compound & symmetry & functional & V/N [Å³ per atom] \\
\hline
tetragonal Ca$_2$LaY & No. 99 & PET-OMat-S (machine-learned potential) & 38 \\